compound	system	method	remark	initial-state chemical shift of the O 1s binding energy from its mean in the defect-free film [eV]	initial-state chemical shift of the O 1s XPS binding energy from the same atom's defect-free value [eV]
amorphous In-Zn mixed oxide with a molar In-to-Zn ratio of 2:1	O atom (bonded to 3 In; 2.93 Å from the defect) at interstitial H (charge -1; as a hydroxyl; nearest metals Zn at 2.1 Å, Zn at 2.4 Å, In at 2.7 Å, In at 2.8 Å and In at 2.9 Å)	DFT (r2SCAN)	not checked against measurements; a learned potential made the glass; it may ionize in a larger cell; metals trap two of the electrons, and in HSE06 such forms are almost never as stable as charge +1; without the cell's charged background, about 0.2 eV higher per unit of positive charge; with the core hole its sign may differ	0.25	0.36
non-crystalline In–Ga–Zn oxide with [In]:[Ga]:[Zn] = 1:1:2	O atom (bonded to 2 In and 2 Zn; 3.33 Å from the defect) at an O vacancy (charge +2; the missing O was bonded to 4 Zn; nearest metals Zn at 2.2 Å, Zn at 2.5 Å, Zn at 2.6 Å, Ga at 3.3 Å and Ga at 3.6 Å)	DFT (r2SCAN)	not checked against measurements; a learned potential made the glass; without the cell's charged background, about 0.2 eV higher per unit of positive charge; with the core hole its sign may differ	-0.10	-0.21
non-crystalline In–Ga–Zn oxide with [In]:[Ga]:[Zn] = 2:3:1	O atom (bonded to 2 Ga and 2 Zn; 3.40 Å from the defect) at an O vacancy (charge +2; the missing O was bonded to 2 In and 2 Zn; nearest metals In at 1.8 Å, Zn at 2.0 Å, Zn at 2.3 Å, In at 3.0 Å and Ga at 3.3 Å)	DFT (r2SCAN)	not checked against measurements; a learned potential made the glass; without the cell's charged background, about 0.2 eV higher per unit of positive charge; with the core hole its sign may differ	0.61	-0.04
non-crystalline In–Ga–Zn oxide with [In]:[Ga]:[Zn] = 3:2:1	O atom (bonded to 2 Ga and 1 Zn; 2.23 Å from the defect) at interstitial H (charge +1; as a hydroxyl; nearest metals Ga at 2.4 Å, Zn at 2.7 Å, In at 2.7 Å, Ga at 2.8 Å and In at 3.2 Å)	DFT (r2SCAN)	not checked against measurements; a learned potential made the glass; without the cell's charged background, about 0.2 eV higher per unit of positive charge; with the core hole its sign may differ	0.40	0.10
amorphous In-Ga oxide (In:Ga = 2:1)	O atom (bonded to 3 In and 1 Ga; 3.53 Å from the defect) at interstitial H (charge -1; as a hydroxyl; nearest metals Ga at 2.5 Å, In at 2.6 Å, In at 2.7 Å, Ga at 2.8 Å and In at 3.5 Å)	DFT (r2SCAN)	not checked against measurements; a learned potential made the glass; it may ionize in a larger cell; metals trap two of the electrons, and in HSE06 such forms are almost never as stable as charge +1; without the cell's charged background, about 0.2 eV higher per unit of positive charge; with the core hole its sign may differ	0.34	0.14
amorphous Ga-Zn mixed oxide with a molar Ga-to-Zn ratio of 1:2	O atom (bonded to 1 Ga and 2 Zn; 2.73 Å from the defect) at an O vacancy holding one H (charge -1; as H on metal; the missing O was bonded to 1 Ga and 3 Zn; nearest metals Zn at 1.8 Å, Zn at 1.9 Å, Ga at 2.3 Å, Zn at 2.4 Å and Zn at 3.3 Å)	DFT (r2SCAN)	not checked against measurements; a learned potential made the glass; metals trap two of the electrons, and in HSE06 such forms are almost never as stable as charge +1; includes a lasting rearrangement of the glass; without the cell's charged background, about 0.2 eV higher per unit of positive charge; with the core hole its sign may differ	-0.03	0.08
non-crystalline In–Ga–Zn oxide with [In]:[Ga]:[Zn] = 1:2:1	O atom (bonded to 3 In and 1 Ga; 3.92 Å from the defect) at an O vacancy holding one H (charge -1; as H on metal; the missing O was bonded to 1 In, 1 Ga and 1 Zn; nearest metals In at 1.6 Å, Zn at 1.9 Å, Ga at 2.1 Å, Ga at 3.1 Å and Ga at 3.3 Å)	DFT (r2SCAN)	not checked against measurements; a learned potential made the glass; it may ionize in a larger cell; metals trap two of the electrons, and in HSE06 such forms are almost never as stable as charge +1; includes a lasting rearrangement of the glass; without the cell's charged background, about 0.2 eV higher per unit of positive charge; with the core hole its sign may differ	-0.01	-0.01
non-crystalline In–Ga–Zn oxide with [In]:[Ga]:[Zn] = 1:4:1	O atom (bonded to 1 In and 2 Ga; 3.90 Å from the defect) at interstitial H (charge -1; as H on metal; nearest metals Zn at 1.6 Å, Ga at 1.8 Å, Ga at 2.4 Å, Ga at 2.8 Å and Ga at 2.9 Å)	DFT (r2SCAN)	not checked against measurements; a learned potential made the glass; usually not the lowest form at this charge; includes a lasting rearrangement of the glass; without the cell's charged background, about 0.2 eV higher per unit of positive charge; with the core hole its sign may differ	-0.03	-0.04
amorphous Ga-Zn mixed oxide with a molar Ga-to-Zn ratio of 1:5	O atom (bonded to 1 Ga and 2 Zn; 3.70 Å from the defect) at an O vacancy (charge 0; the missing O was bonded to 4 Zn; nearest metals Zn at 1.5 Å, Zn at 1.8 Å, Zn at 1.9 Å, Zn at 2.5 Å and Zn at 3.3 Å)	DFT (r2SCAN)	not checked against measurements; a learned potential made the glass; with the core hole its sign may differ	0.28	0.03
non-crystalline In–Ga–Zn oxide with [In]:[Ga]:[Zn] = 2:1:3	O atom (bonded to 3 In and 1 Zn; to 2 In and 2 Zn without the defect; 3.85 Å from the defect) at interstitial H (charge -1; as H on metal; nearest metals Zn at 1.7 Å, Zn at 1.8 Å, Zn at 1.9 Å, Ga at 3.5 Å and In at 3.5 Å)	DFT (r2SCAN)	not checked against measurements; a learned potential made the glass; usually not the lowest form at this charge; includes a lasting rearrangement of the glass; without the cell's charged background, about 0.2 eV higher per unit of positive charge; with the core hole its sign may differ	-0.02	0.16
non-crystalline In–Ga–Zn oxide with [In]:[Ga]:[Zn] = 2:1:2	O atom (bonded to 1 In, 1 Ga and 2 Zn; 3.11 Å from the defect) at an O vacancy (charge +2; the missing O was bonded to 2 In and 1 Ga; nearest metals Ga at 2.0 Å, In at 2.2 Å, In at 2.5 Å, Ga at 3.3 Å and Zn at 3.6 Å)	DFT (r2SCAN)	not checked against measurements; a learned potential made the glass; includes a lasting rearrangement of the glass; without the cell's charged background, about 0.2 eV higher per unit of positive charge; with the core hole its sign may differ	0.00	0.03
amorphous In-Zn mixed oxide with a molar In-to-Zn ratio of 1:2	O atom (bonded to 2 In and 2 Zn; 3.58 Å from the defect) at an O vacancy holding two H (charge +2; as one H on metal and a hydroxyl; the missing O was bonded to 1 In and 3 Zn; nearest metals Zn at 1.9 Å, Zn at 2.0 Å, In at 2.2 Å, Zn at 2.2 Å and Zn at 2.8 Å)	DFT (r2SCAN)	not checked against measurements; a learned potential made the glass; without the cell's charged background, about 0.2 eV higher per unit of positive charge; with the core hole its sign may differ	0.71	-0.13